First-principles data

We ran DD-r²SCAN on C on O's site in monoclinic HfO2 (space group P21/c) (on the O site with 3 Hf neighbours at a mean 2.08 Å, net spin 1 μB at charge +1 and 0 μB at charge 0, in a metastable form at charge 0) (remark: it has rearranged away from the named sites; one charge is never the lowest (negative U); the carrier changes its orbital on the way; the host also self-traps holes; such barriers missed their lab check, and real ones can be far lower) and found that its non-radiative hole-capture barrier by Marcus theory, starting from charge state 0 is 1.07 eV. We ran PBE0-D3(BJ)/SMD//B3LYP-D4 on acid hydrolysis of the Si–N bond in the silicon nitride cluster model Si(NH2)F2-NH2 by H3O⁺ in aqueous solution (3 further explicit waters, etchant at 1 mol/L, associative path) (remark: this method missed its lab check; the change with temperature is unreliable; another path, with a much lower barrier, may be taken instead; ωB97M-V's Si-N barriers are far below those from measured etch rates) and found that its log10 of the Eyring rate constant per bond (s⁻¹) at 80 °C and 1 M etchant is 4.1 and its log10 of the Eyring rate constant per bond (s⁻¹) at 160 °C and 1 M etchant is 5.8.